GGA-PBEsol predicts that rhombohedral In3Pd4 (space group R-3) (+0.75% uniaxial strain parallel to [1-100]) has a mean density of states in a window of roughly ±0.4 eV centred on EF of 0.368 states/eV per atom, an E_strained − E_unstrained of 0.241 meV atom⁻¹ and a longitudinal stress in uniaxial tension (+) or compression (−) of 0.557 GPa.

GGA-PBEsol predicts that rhombohedral Au6BaCa3Cu2 (space group R3m) has a mean density of states in a window of roughly ±0.4 eV centred on EF of 0.536 states/eV per atom.